Computed values

r2SCAN+rVV10 run on B₄As₃N (P4̄3m) finished: mixing energy relative to BN and BAs in the F4̄3m structure = 477.2 meV per atom
rev-vdW-DF2 run on B₄AsN₃ (P4̄3m) finished: mixing energy relative to BN and BAs in the F4̄3m structure = 660.5 meV per atom